{"compound": "Ga/P co-substituted anatase TiO2 with 1 Ga and 1 P on the Ti sublattice per 16 f.u.", "system": "lowest arrangement found, stress-free, space group P1", "method": "DFT-LDA", "remark": "not checked against measurements", "computed energy gap [eV]": 2.09}
{"compound": "N-covered Cu(110) at a coverage of 11.2 N atoms/nm², starting from the clean surface", "system": "reaction NH3(g) → N(surface) + 3/2 H2(g), 0.72 nm² cell", "method": "rev-vdW-DF2//r2SCAN+rVV10", "remark": "r2SCAN+rVV10 missed its lab check; a rebuilt layer, which a real surface needn't reach", "average reaction energy from zero to this coverage [eV]": 1.57}
{"compound": "oxygen vacancy near the a-HfO2/a-InGa3Zn2O8 interface", "system": "0.2 Å into the amorphous HfO2 from interface 1, total charge +2, reaction: H in the O vacancy + H on a nearby anion → the vacancy + H2", "method": "r2SCAN + harmonic transition-state theory", "remark": "one path at one site in one model; the products have a lower arrangement; only H's modes are counted; no tunnelling; not checked against measurements", "hydrogen/deuterium rate ratio of the back reaction at 125 °C": 2.3, "hydrogen/deuterium rate ratio of the back reaction at 400 °C": 2.0}
{"compound": "InGaZnO4 (amorphous, low density, 5.24 g/cm³)", "system": "Zn atom (bonded to 3 O; to 4 O without the defect; 2.99 Å from the defect) at interstitial H (charge -1; as a hydroxyl; nearest metals Ga at 2.4 Å, Zn at 2.5 Å, Ga at 2.6 Å, Zn at 2.6 Å and Zn at 3.0 Å)", "method": "r2SCAN meta-GGA", "remark": "not checked against measurements; a learned potential made the glass; metals trap two of the electrons, and in HSE06 such forms are almost never as stable as charge +1; includes a lasting rearrangement of the glass; without the cell's charged background, about 0.2 eV higher per unit of positive charge; with the core hole its sign may differ", "ΔEB(Zn 1s, initial state) with respect to the pristine-film Zn average [eV]": 0.60, "initial-state contribution to the Zn 1s binding energy shift, referenced to the same atom with no defect present [eV]": 0.73}
{"compound": "diamond cubic Si", "space_group": "Fd-3m", "system": "Au–F defect pair (Au_Si–F_i), charge 0, spin 1, about Cs symmetry, nucleus: Si with 3 Si at 2.33 to 2.34 Å and 1 Au at 2.43 Å, with the most spin, mean of 3 alike", "method": "r2SCAN on HSE06 geometries", "remark": "the ground state is unsure; the isotropic part lacks core polarization", "²⁹Si a_iso [MHz]": -52.1, "²⁹Si dipolar hyperfine coupling T (A∥ = a_iso + 2T) [MHz]": -16.8}
{"compound": "Zr(NEtMe)4 adsorbed on α-cristobalite SiO2(101) with 2.4 OSiMe3 and 2.4 OH per nm²", "system": "coverage 0.61 per nm², intact", "method": "rev-vdW-DF2//r2SCAN+rVV10", "remark": "not checked against measurements; one of several forms of this termination", "Ead (negative values indicate attraction to the surface) [eV]": -0.77}
{"compound": "Si28B6P4O75 model of BPSG with three B and two P for every 14 Si", "system": "one He atom, at one cell's lowest site, centred 3.15 Å from the nearest atom of the undisturbed glass, closest contact He to O 3.16 Å, at rest", "method": "r2SCAN+rVV10", "remark": "the glass is a bond-switching model", "rigid-host harmonic ω_max of the guest [1/cm]": 90}
{"compound": "Re", "space_group": "P63/mmc", "system": "neutral Re vacancy", "method": "r2SCAN meta-GGA", "remark": "not checked against measurements", "formation energy E_f [eV]": 3.20}
{"compound": "amorphous In-Ga-Zn oxide (In:Ga:Zn = 5:1:3)", "system": "O atom (bonded to 3 In; 3.47 Å from the defect) at an O vacancy (charge 0; the missing O was bonded to 3 In; nearest metals In at 2.0 Å, Zn at 2.2 Å, In at 2.4 Å, In at 2.5 Å and In at 2.9 Å)", "method": "r2SCAN meta-GGA", "remark": "such values missed their lab check; a learned potential made the glass; the structure isn't a minimum in HSE06; it may ionize in a larger cell", "NQCC C_Q for ¹⁷O [MHz]": 4.61, "asymmetry parameter of the nuclear quadrupole interaction": 0.25}
{"compound": "RP-structured Sr2TiO4", "system": "(001) film at +3% biaxial strain, space group Fmm2, the ideal Ruddlesden-Popper cell's axes a ≤ b", "method": "r2SCAN+rVV10", "remark": "not checked against measurements; functionals give different space groups", "lattice parameter a [Å]": 3.992, "lattice constant b [Å]": 3.992, "c-axis length [Å]": 12.314, "cell volume per formula unit [Å³]": 98.13, "mean interoctahedral B–X–B bond angle [deg]": 177.1}
{"compound": "a-TiO2 (4.1 OH/nm²)", "system": "reaction O-H* + Ru(tmm)(CO)3 → O-Ru(CO)3(tmm·H)* (Ru(tmm)(CO)3 = tricarbonyl(trimethylenemethane)ruthenium) at a full inhibitor layer of trimethoxy(propyl)silane (bound by Si(nPr)(OMe)3 + H* → SiC5H13O2* + CH4O; 2.0 per nm²), 1.46 nm² cell", "method": "r2SCAN+rVV10", "remark": "one patch of a glass that a learned potential made", "Bader net atomic charge of the reacting O at the saddle point [e]": -1.05, "Bader net atomic charge of the reacting H at the saddle point [e]": 0.31, "Bader net atomic charge of the reacting Ru at the saddle point [e]": 0.97, "Bader net atomic charge of the reacting C at the saddle point [e]": -0.21}
{"compound": "gaseous H3PO3", "system": "name: phosphonic acid", "method": "binary-encounter-Bethe (BEB) theory on Hartree-Fock orbitals with an ωB97M-V threshold", "remark": "not checked against measurements", "total ionization cross section at an incident electron energy of 100 eV [Å²]": 7.61, "total ionization cross section at an incident electron energy of 200 eV [Å²]": 6.53, "total ionization cross section at an incident electron energy of 500 eV [Å²]": 4.07, "total ionization cross section at an incident electron energy of 1000 eV [Å²]": 2.53}
{"compound": "glassy phosphosilicate network of composition Si32P4O74 with 0.125 P atoms per Si", "system": "reaction P=O + NH3 → P(NH2)-OH of one molecule with one P=O bond, mean over 3 typical bonds", "method": "PBE0-D3(BJ) on r2SCAN+rVV10 geometries", "remark": "barely checked against measurements; the glass is a bond-switching model; probably about 0.2 eV too low, to judge by coupled cluster on molecules", "saddle-point energy (isolated molecule + pristine glass taken as zero) [eV]": 1.51}
{"compound": "wurtzite GaN", "space_group": "P63mc", "system": "Si–H defect pair (Si_Ga–H_i), in its lowest form at each charge", "method": "HSE06 hybrid DFT", "remark": "the pair may not be bound; not checked against measurements", "ε(+2/0) − E_VBM at ΔV/V = -1.5% (hydrostatic) [eV]": 2.277, "ε(+2/0) − E_VBM at ΔV/V = +1.5% (hydrostatic) [eV]": 2.375, "(+2/0) charge transition level above the VBM at -2% biaxial strain in the (001) plane [eV]": 2.161, "(+2/0) charge transition level above the VBM at +2% biaxial strain in the (001) plane [eV]": 2.339, "(+2/0) charge transition level above the VBM at -1% strain under uniaxial stress along [100], most favorable defect orientation [eV]": 2.260, "(+2/0) charge transition level above the VBM at +1% strain under uniaxial stress along [100], most favorable defect orientation [eV]": 2.309}
{"compound": "amorphous Ga-Zn oxide (Ga:Zn = 5:1)", "system": "O atom (bonded to 3 Ga; 3.20 Å from the defect) at interstitial H (charge -1; as a hydroxyl; nearest metals Ga at 2.3 Å, Zn at 2.8 Å, Ga at 3.0 Å, Ga at 3.1 Å and Ga at 3.1 Å)", "method": "HSE06 on r2SCAN geometries", "remark": "such values missed their lab check; a learned potential made the glass; metals trap two of the electrons, and in HSE06 such forms are almost never as stable as charge +1", "NQCC C_Q for ¹⁷O [MHz]": 5.24}
{"compound": "initially bare monoclinic HfO2(-111), after replacing 0.8 O per nm² by 2 F each", "system": "1.31 nm² cell", "method": "HSE06//r2SCAN+rVV10", "valence band maximum of the slab relative to vacuum [eV]": -7.59, "LUMO energy of the slab with respect to the vacuum level [eV]": -1.97}
{"compound": "amorphous In-Zn mixed oxide with a molar In-to-Zn ratio of 1:3", "system": "Zn atom (bonded to 5 O; to 4 O without the defect; 3.66 Å from the defect) at an O vacancy (charge 0; the missing O was bonded to 2 In and 2 Zn; nearest metals Zn at 1.5 Å, In at 1.9 Å, In at 2.4 Å, Zn at 2.6 Å and Zn at 3.0 Å)", "method": "HSE06 on r2SCAN geometries", "remark": "such values missed their lab check; a learned potential made the glass; it may ionize in a larger cell; includes a lasting rearrangement of the glass", "⁶⁷Zn NQCC (C_Q) [MHz]": -18.4}
{"compound": "hydroxylated wurtzite ZnO(0001), with 5.6 bridging OH per nm²", "system": "band of the O-H stretch of OH bonded to three Zn (one mode per cell) at the reacting site after the step O-H* + MoO2Cl2 → O-MoO2Cl* + HCl, 1.1 nm² cell", "method": "DFT (PBEsol)", "remark": "not checked against measurements; the slab has an unscreened polarization field; the product may have lower forms", "IR band intensity per simulation cell (electric field along the surface normal) [km/mol]": 11}
{"compound": "Al(CH3)2F(ads) → Al(CH3)F(ads) + CH3(ads) on Mo(321)", "method": "harmonic transition-state theory on r2SCAN+rVV10//rev-vdW-DF2", "remark": "the same calculation in rev-vdW-DF2 missed its lab check on barriers", "log10 kf(200 °C) in s⁻¹": 12.2, "log10 kf(300 °C) in s⁻¹": 12.5, "log10 kf(400 °C) in s⁻¹": 12.7, "common logarithm of the rate constant of the back reaction in s⁻¹ per site, at 300 °C and unit coverages": 5.7, "log10 of the fraction of gas-phase collisions with the surface that lead to reaction at 300 °C": 0.0}
{"compound": "non-crystalline In–Ga–Zn oxide with [In]:[Ga]:[Zn] = 10:1:1", "system": "Ga atom (neighbours O at 1.78, 1.80 and 1.86 Å; nearest metal Zn at 3.01 Å; 1.8 Å from the defect) at an O vacancy (charge +1; the missing O was bonded to 2 Ga and 1 Zn; nearest metals Ga at 1.8 Å, Ga at 1.9 Å, Zn at 2.1 Å, Ga at 3.2 Å and In at 3.5 Å)", "method": "r2SCAN meta-GGA", "remark": "a learned potential made the glass; it may ionize in a larger cell; this form is never the stable one in HSE06", "s-channel spin population in the atom's projector augmented-wave sphere [electrons]": 0.032, "p spin population ρp inside the atom's PAW sphere [electrons]": 0.048, "on-site d spin population (PAW sphere) [electrons]": 0.011}
{"compound": "O vacancy with 2 added H atoms near the amorphous Al2O3/amorphous InGaZnO4 interface", "system": "2.0 Å into the amorphous Al2O3 from interface 2", "method": "HISS", "remark": "one site in one model; a lower structure may be missing; the passivant doesn't stay bonded at the defect; includes a wider rearrangement of the stack; an unsure charge correction; its depth differs with its charge; not checked against measurements", "energy change on passivation, atoms exchanged with H2 molecules, Fermi level at midgap of amorphous InGaZnO4 (negative if exothermic) [eV]": -3.29}
{"compound": "rhombohedral LaAlO3", "space_group": "R-3c", "system": "Ti at an interstitial site (Ti_i)", "method": "r2SCAN with HSE06 band edges", "remark": "a lower state may be missing; less sure for a partly filled d or f shell; r2SCAN misplaces the host's 4f levels; the host's gap may be too narrow", "trap level Et − Ev (+/2+) [eV]": 3.64, "trap depth Ec − Et (+/2+) [eV]": 1.68, "trap level Et − Ev (0/+) [eV]": 4.77, "donor ionization energy (0/+) [eV]": 0.55}
{"compound": "gaseous N,N-dimethylpropylamine (NMe2Pr)", "system": "C atom (bonded to 3 H and C), isolated molecule", "method": "PBEsol ΔSCF on r2SCAN+rVV10 geometries", "C 1s photoelectron peak position on a vacuum-referenced binding-energy scale calibrated with one experimental line [eV]": 290.33, "shift in C 1s core ionisation energy relative to carbon attached to 4 H in CH4 gas [eV]": -0.51}
{"compound": "gaseous SiI2", "system": "name: diiodosilylene", "method": "r2SCAN-D4//ωB97X-D3(BJ)", "IP_ad [eV]": 8.46}
{"compound": "m-ZrO2(010) with TiN(001) top and bottom electrodes and 5.5 additional O atoms per nm²", "system": "O atom (bonded to 1 Ti at 1.98 Å and 2 Zr at 2.04 to 2.17 Å; 2.5 Å from the defect's centre; 1.9 Å into the monoclinic ZrO2(010) from the electrode's outer plane) at an O vacancy (2.0 Å into the monoclinic ZrO2(010) from the electrode's outer plane) in a stack", "method": "LAK ΔSCF on r2SCAN geometries", "remark": "atoms' shifts narrowly missed their lab check; one small model of the interface; includes a wider rearrangement of the stack; atoms move off their sites; the defect has rebonded away from its first site", "O 1s binding energy shift with respect to the same atom without the defect [eV]": 0.51}
{"compound": "gas-phase dissociative ionization e⁻ + ZnCl(OtBu) → Zn(OtBu) + Cl⁺ + 2 e⁻", "method": "ωB97M-V//ωB97X-D3(BJ)", "remark": "not checked against measurements", "reaction threshold energy from thermochemistry at 0 K [eV]": 17.51}
{"compound": "gaseous SnF(dmamp)", "system": "name: (1-dimethylamino-2-methyl-2-propoxo)fluorotin", "method": "ωB97M-V//ωB97X-D3(BJ)", "remark": "not checked against measurements", "VIE [eV]": 8.76, "IP_ad [eV]": 8.30, "adiabatic EA with rearrangement of the anion [eV]": 0.16, "anion vertical detachment energy (after anion rearrangement) [eV]": 1.15}
{"compound": "pair of neutral Ar and As atoms in vacuum", "system": "lowest electronic state found, head-on collision, by centre-of-mass energy", "method": "scalar-relativistic Hartree-Fock", "remark": "not checked against measurements", "classical turning point at 1000 eV [Å]": 0.524, "classical turning point at 3000 eV [Å]": 0.3495}
{"compound": "Si dangling bond bonded to three C atoms near the interface between nitrided SiO2 and the polar faces of 4H-SiC", "system": "0.7 Å into the 4H-SiC from interface 1, the Si face, (0001), of 4H-SiC against nitrided SiO2, total charge 0, reaction: Si• + H2 → Si-H + H", "method": "LC-ωPBE", "remark": "one path at one site in one model; the same calculation in HSE06 missed its lab check", "initial-state energy relative to the isolated neutral dangling bond and gas-phase H2 [eV]": 0.23, "ETS relative to neutral DB + H2(g) [eV]": 0.80, "ΔE(∞), reactants and products each at infinite separation [eV]": 0.57}
{"compound": "amorphous In-Ga-Zn oxide (In:Ga:Zn = 2:1:2)", "system": "H atom (of a hydroxyl; nearest O at 0.968 and 2.36 Å; its O has Zn at 1.96 Å (which has 4 O), Zn at 2.28 Å (5 O), In at 2.53 Å (6 O)) at interstitial H (charge -1; as a hydroxyl; nearest metals Zn at 2.5 Å, In at 2.6 Å, Ga at 2.6 Å, Zn at 2.6 Å and Zn at 2.7 Å)", "method": "r2SCAN meta-GGA", "remark": "such values missed their lab check, which had only other elements; a learned potential made the glass; it may ionize in a larger cell; metals trap two of the electrons, and in HSE06 such forms are almost never as stable as charge +1", "²H quadrupolar coupling constant (C_Q) [MHz]": 0.294, "asymmetry parameter of the nuclear quadrupole interaction": 0.03}
{"compound": "amorphous In-Ga oxide (In:Ga = 3:1)", "system": "In atom (bonded to 6 O; 3.94 Å from the defect) at interstitial H (charge +1; as a hydroxyl; nearest metals Ga at 2.3 Å, In at 2.6 Å, In at 2.8 Å, In at 3.0 Å and In at 3.0 Å)", "method": "HSE06 on r2SCAN geometries", "remark": "such values missed their lab check, which had only other elements; a learned potential made the glass", "C_Q (e²qQ/h) of ¹¹⁵In [MHz]": 167}
{"compound": "bare W(110)", "system": "reaction HfCp2Me2 → Hf(C5H5)2Me* + Me* (HfCp2Me2 = bis(cyclopentadienyl)dimethylhafnium) at a full inhibitor layer of 3-hexyne (bound by hexyne → C6H9* + ½ H2; 3.4 per nm²), 1.48 nm² cell, gas at 10 Pa", "method": "transition-state theory on optB88-vdW//r2SCAN+rVV10", "remark": "not checked against measurements; a product has no bond to the surface, and might desorb; with estimated vibrations", "log10 of the net rate per site in s⁻¹ at 150 °C, ignoring competing reactions": -29.8, "log10 of the net rate per site in s⁻¹ at 250 °C, ignoring competing reactions": -25.0, "log10 of the net rate per site in s⁻¹ at 350 °C, ignoring competing reactions": -23.0}